DFT results

Rb4IrO4 in I4/m, (100) surface, 8.2 Å film / r²SCAN+D3(BJ)-ATM (remark: not the ground state) / electron affinity (EA): 1.06 eV
ordered Hf0.5Zr0.5Au in P4mm, point defect V_{Hf}⁰, 32-atom supercell / r²SCAN / DOS near EF (about ±0.4 eV): 0.580 states/eV per atom
Hf2TaRu in P4/mmm, (110) surface, 4.5 Å film / PBEsol / DOS near EF (about ±0.2 eV): 0.989 states/eV per atom
HfTa2Se6 in C2/m, sheet, 2 monolayers / HSE06+D3(BJ) / calculated VBM–CBM gap: 0.00 eV
Hf2Ti4In3 in C2/m / MS-B86bl (remark: doubtful: it includes the strain energy of another functional's geometry) / formation energy per atom: -0.18 eV per atom
ZrPt7Ge2 in I4/mmm, (100) surface, 8.0 Å film / rev-vdW-DF2 / DOS near EF (about ±0.2 eV): 0.472 states/eV per atom
Fe2Pt2PdNi in Cm / EAM (force field) / lowest optical phonon frequency at Γ (imaginary shown as negative): 73.20 cm⁻¹
Bi2Te3-type diindium tritelluride, point defect Zr_{In}, 1 out of 14 / rVV10 / substitution energy E_sub: -1.41 eV
silver tetracyanoborate in P-43m / M06-SX / calculated largest gap near EF: 6.664 eV / calculated E_gap (HOMO-LUMO): 6.664 eV
Sc3Pt2Al in Immm, (100)-oriented surface, t_film = 3.5 Å / HSE06 / calculated VBM–CBM gap: 0.00 eV
Cr3WMo2C6 in P3m1, point defect V_{C}⁰ (site 2 of 6), 48-atom supercell / HSE06 / DOS near EF (about ±0.4 eV): 0.205 states/eV per atom
ZrZnInAl in Pmmm / r²SCAN / DOS near EF (about ±0.4 eV): 0.258 states/eV per atom
NiPtPd4Tl2 in Cmmm / r²SCAN / volume per atom: 16.3 Å3/atom
Hf3P in Cmcm, point defect V_{P}⁰, 24-atom supercell / HSE06 / DOS near EF (about ±0.4 eV): 0.471 states/eV per atom
NbMoSi in Pnma, (001)-oriented surface, t_film = 12.0 Å / SCAN+rVV10 (remark: doubtful: it includes the strain energy of another functional's geometry) / specific surface energy: 2.79 J/m2
Pb5CdS6 in C2/m, (100)-oriented surface, t_film = 10.1 Å / HISS+SOC / calculated Eg (direct): 1.668 eV